Computed values

formula & symmetry & functional & calculated band gap E_g [eV] \\
\hline
RhCu3 & #139 & HSE06 & 0.0 \\